K5AgBr6 (space group C2/m) by r²SCAN+rVV10 → volume 32.6 Å³ per atom
monoclinic Mg4CaS5 (space group C2/m, No. 12) by DFT-r2SCAN → volume 18.7 Å³ per atom
monoclinic SnScCuSe3 (space group P2_1/m, No. 11) by DFT-r2SCAN → volume 22.7 Å³ per atom
tetragonal ordered Ta0.5Nb0.5Sn2 (space group I4/mcm, No. 140) by DFT-r2SCAN → volume 22.7 Å³ per atom
K3AcAs2S8 (space group C2/c) by r²SCAN+rVV10 → volume 28.3 Å³ per atom
CaAg5Zn7 (space group Imm2) by DFT-r2SCAN → volume 17.2 Å³ per atom
tetragonal IrCa2Si2 (space group P4/mbm, No. 127) by DFT-r2SCAN → volume 19.4 Å³ per atom
rhombohedral AlGaNiLa (space group R3m, No. 160) by DFT-r2SCAN → volume 20.3 Å³ per atom
MoAl (space group Fd-3m) by DFT-r2SCAN → volume 14.9 Å³ per atom
Cs2SrCu2Cl6 (space group C2/m) by r²SCAN+rVV10 → volume 29.8 Å³ per atom
orthorhombic In4SrSe7 (space group Pmn2_1, No. 31) by r²SCAN+rVV10 → volume 30.4 Å³ per atom
Sr2RhIrZn6 (space group R-3m) by DFT-r2SCAN → volume 21.3 Å³ per atom
Ag2PtIn (space group P4/mmm) by DFT-r2SCAN → volume 17.4 Å³ per atom
monoclinic C7H15BrN2O (space group P2_1, No. 4) by r²SCAN+rVV10 → volume 9.7 Å³ per atom
monoclinic AuCuCa (space group C2/m, No. 12) by DFT-r2SCAN → volume 20.1 Å³ per atom
hexagonal Al3Ir2RhHf3 (space group P-62m, No. 189) by DFT-r2SCAN → volume 16.9 Å³ per atom